CeK2PbS4 [No. 10] | r²SCAN+rVV10 | energy of formation -1.56 eV per atom
C10H13ClN2O4 [P21] | r²SCAN+rVV10 | energy of formation -0.30 eV per atom
Cl5FeK3 [No. 97] | r²SCAN+U+rVV10 | energy of formation -1.89 eV per atom
AlPd5Zn2 [No. 139] | r2SCAN meta-GGA | energy of formation -0.61 eV per atom
C6H4Cl4GaNSTe [P-1] | r²SCAN+rVV10 | energy of formation -0.33 eV per atom
Cu15Ni [No. 187] | r2SCAN meta-GGA | energy of formation 0.02 eV per atom
BaMg2Zn [No. 160] | r2SCAN meta-GGA | energy of formation -0.08 eV per atom
TaMn2Pt3 [P4/mmm] | r2SCAN meta-GGA | energy of formation -0.73 eV per atom